CdSnSSe [Pmm2] by PBEsol -> density of states within about 0.2 eV of the Fermi level 0.169 states/eV per atom
Tl2SbBi [P-4m2], on the lattice of In2SbBi by LDA -> density of states within about 0.2 eV of the Fermi level 0.159 states/eV per atom, mean Fermi velocity 6.165 10⁵ m/s
intermetallic TiTaAgCu2 [I4mm] by LDA -> density of states within about 0.2 eV of the Fermi level 0.997 states/eV per atom
InAuSb2 (indium gold antimonide) [P-4m2] by PBEsol -> density of states within about 0.2 eV of the Fermi level 0.489 states/eV per atom, mean Fermi velocity 6.920 10⁵ m/s, shear modulus (Hill average) 6.31 GPa, Young's modulus (Hill average) 18.19 GPa, elastic constant C11 70.15 GPa, elastic constant C12 37.68 GPa
intermetallic AuAgPb3 [C2], -1.5% uniaxial strain along [001] by PBE -> density of states within about 0.2 eV of the Fermi level 0.436 states/eV per atom
BaPd2CTe [P4mm] by PBEsol -> density of states within about 0.2 eV of the Fermi level 0.405 states/eV per atom
B2 NiSi by PBEsol -> density of states within about 0.2 eV of the Fermi level 0.282 states/eV per atom, mean Fermi velocity 6.974 10⁵ m/s, energy relative to the P213 structure 120.7 meV/atom
Ni3Sn2Sb2 (nickel tin antimonide) [C2/m], -3% uniaxial strain along [001] by r2SCAN -> density of states within about 0.2 eV of the Fermi level 0.394 states/eV per atom, energy relative to the unstrained cell 6.158 meV/atom, uniaxial stress, positive in tension -3.768 GPa
intermetallic LiAg [R-3m] by PW91+SOC -> density of states within about 0.2 eV of the Fermi level 0.332 states/eV per atom, mean Fermi velocity 10.12 10⁵ m/s
Pt3Pd3GeSi2 [Amm2], +2.4% biaxial strain in the (001) plane by revPBE -> density of states within about 0.2 eV of the Fermi level 0.202 states/eV per atom
SbB3N4 [Imm2] by optB88-vdW -> density of states within about 0.2 eV of the Fermi level 0.198 states/eV per atom
TiMoS4 (titanium molybdenum sulfide) [P-6m2] by rSCAN (remark: doubtful) -> density of states within about 0.2 eV of the Fermi level 0.144 states/eV per atom
intermetallic RhAl [R-3m] by PBEsol -> density of states within about 0.2 eV of the Fermi level 0.691 states/eV per atom, mean Fermi velocity 5.339 10⁵ m/s, energy relative to the P3m1 structure -335.5 meV/atom
CuPdNiSn [F-43m] by PBE -> density of states within about 0.2 eV of the Fermi level 0.496 states/eV per atom, mean Fermi velocity 7.040 10⁵ m/s
HfZr3Si4 [Pm], +3.6% shear strain between [100] and [010] by MS2 -> density of states within about 0.2 eV of the Fermi level 0.240 states/eV per atom
Ti3NbC4 (titanium niobium carbide) [P-43m] by PBE -> density of states within about 0.2 eV of the Fermi level 0.401 states/eV per atom